| formula | method | crystal density [g/cm³] | E_hull (compound itself excluded from the hull) [meV/atom] | atomisation energy per atom [eV/atom] | observed |
|---|---|---|---|---|---|
| beta-SnF2 | r2SCAN+rVV10 | 5.10 | 8 | 4.18 | SnF2 (C2/c): cohesive energy 3.81 eV per atom (heats of formation); SnF2 (monoclinic, C2/c): density 4.85 g/cm³ |